{"compound": "Pt (platinum)", "space_group": "Fm-3m, cubic", "system": "free-standing wire, 1.25 nm across and running along [111],, 55 atoms per repeat", "method": "PBEsol", "mean change in bond length on relaxing from the ideal cut [%]": -1.0, "largest distance between nuclei across the wire [Å]": 11.0}
{"compound": "MoSi2 (molybdenum disilicide)", "space_group": "I4/mmm, tetragonal", "system": "free-standing wire, 1.02 nm across and running along [001],, 48 atoms per repeat, as Mo16Si32", "method": "r2SCAN", "mean change in bond length on relaxing from the ideal cut [%]": -1.3, "largest distance between nuclei across the wire [Å]": 9.5}
{"compound": "WC (tungsten carbide)", "space_group": "P-6m2, hexagonal", "system": "free-standing wire, 0.6 nm across and running along [2-1-10],, 8 atoms per repeat, as W4C4", "method": "r2SCAN", "mean change in bond length on relaxing from the ideal cut [%]": -5.0, "largest distance between nuclei across the wire [Å]": 5.3}
{"compound": "Nb (niobium metal)", "space_group": "Im-3m, cubic", "system": "free-standing wire, 0.83 nm across and running along [110],, 14 atoms per repeat", "method": "r2SCAN", "remark": "magnetic here, unlike the bulk, perhaps spuriously", "mean change in bond length on relaxing from the ideal cut [%]": -3.7, "largest distance between nuclei across the wire [Å]": 7.7}
{"compound": "Cu (copper)", "space_group": "Fm-3m, cubic", "system": "free-standing wire, 0.85 nm across and running along [111],, 31 atoms per repeat", "method": "r2SCAN", "mean change in bond length on relaxing from the ideal cut [%]": -1.6, "largest distance between nuclei across the wire [Å]": 7.4}
{"compound": "RhSi (rhodium silicide)", "space_group": "P213, cubic", "system": "free-standing wire, 0.59 nm across and running along [110],, 14 atoms per repeat, as Rh7Si7", "method": "r2SCAN", "mean change in bond length on relaxing from the ideal cut [%]": -3.0, "largest distance between nuclei across the wire [Å]": 5.2}
{"compound": "TiSi2", "space_group": "Fddd", "system": "free-standing 1.32 nm diameter [010] nanowire, with a the shortest axis and c the longest, 81 atoms per repeat, as Ti27Si54", "method": "r2SCAN", "remark": "partly reconstructed from the ideal cut", "mean change in bond length on relaxing from the ideal cut [%]": -0.6, "largest distance between nuclei across the wire [Å]": 12.5}
{"compound": "TaN (tantalum mononitride)", "space_group": "P-6m2, hexagonal", "system": "free-standing wire, 0.61 nm across and running along [2-1-10],, 8 atoms per repeat, as Ta4N4", "method": "r2SCAN", "remark": "magnetic here, unlike the bulk, perhaps spuriously", "mean change in bond length on relaxing from the ideal cut [%]": -5.1, "largest distance between nuclei across the wire [Å]": 5.2}